DFT results

a free-standing (101) film of 12 cation layers cut from polar orthorhombic (Pca21) Hf0.5Zr0.5O2, polar axis c, Hf and Zr in alternate planes, with 1 × (F⁻ added on the positive face and O replaced by F on the negative face) per 37 Å² cell by r2SCAN+rVV10 (remark: not checked against measurements) -> interlayer relaxation between cation layers 7 and 8 relative to the bulk (numbered from the positive polar surface) -0.3 %, interlayer relaxation between cation layers 8 and 9 relative to the bulk (numbered from the positive polar surface) 0.6 %, interlayer relaxation between cation layers 9 and 10 relative to the bulk (numbered from the positive polar surface) -1.7 %, interlayer relaxation between cation layers 10 and 11 relative to the bulk (numbered from the positive polar surface) 5.3 %, interlayer relaxation between cation layers 11 and 12 relative to the bulk (numbered from the positive polar surface) -9.2 %
free-standing (011) slab of polar orthorhombic (Pca21) HfO$_{2}$ with 8 cation layers, polar axis along c, 1 O per surface replaced by 2 Cl each, per 37 Å² cell by r2SCAN+rVV10 (remark: not checked against measurements; it may have no barrier to the lower form; only metastable) -> interlayer relaxation between cation layers 7 and 8 relative to the bulk (numbered from the positive polar surface) -16.5 %